First-principles data

| compound | symmetry | method | remark | energy of mixing from RbNaCdTe2 and RbNaCdSe2 in the P2/m structure [meV/atom] |
|---|---|---|---|---|
| monoclinic Rb2Na2Cd2TeSe3 | Pm, monoclinic | HSE06 hybrid DFT | doubtful: it includes the strain energy of another functional's geometry | 3.995 |